rhombohedral Mg6TeSeO12 in R-3, rhombohedral was studied in AM05 (remark: doubtful: it includes the strain energy of another functional's geometry), where its mixing energy relative to Mg3TeO6 and Mg3SeO6 in the R-3 structure equals 8.697 meV/atom.